Simulation summary

With r2SCAN+D4 with independent particles and r2SCAN+D4's gap, where absorption reaches 1 per μm, we obtain for 3R-molybdenum disulfide (remark: by direct transitions alone, 0.75 eV above the indirect gap) a photon energy at which the absorption coefficient reaches 1 μm⁻¹ of 1.79 eV. Calculations on BaHfN2 in P4/nmm with r2SCAN+rVV10 with independent particles and HSE06's gap, where absorption reaches 1 per μm (remark: by direct transitions alone, 0.05 eV above the indirect gap) yield a photon energy at which the absorption coefficient reaches 1 μm⁻¹ of 2.29 eV. Calculations on KAuCl3 in I4/m with r2SCAN+rVV10 with independent particles and HSE06's gap, where absorption reaches 1 per μm (remark: by direct transitions alone, 0.07 eV above the indirect gap) yield a photon energy at which the absorption coefficient reaches 1 μm⁻¹ of 0.77 eV. Calculations on Rb2PtAs2 in Cmcm with r2SCAN+rVV10 with independent particles and r2SCAN+rVV10's gap, where absorption reaches 1 per μm yield a photon energy at which the absorption coefficient reaches 1 μm⁻¹ of 1.32 eV.